Computed values

formula  space group  case  theory  formation energy [eV per atom]
orthorhombic ClHoO3Te  No. 62  -  r²SCAN+rVV10  -2.41
triclinic FKO4SSn  No. 2  -  HSE06  -1.83
delafossite AgO2Sc  No. 166  -  r2SCAN  -2.51
Cu64B  Fm-3m  no spin  r2SCAN  0.03